Simulation summary

In₂NaBr₃ (C2/m, no. 12), C2 order with 50% unlike pairs by SCAN (remark: doubtful: it includes the strain energy of another functional's geometry) → energy relative to the Immm ordering 0.548 meV/atom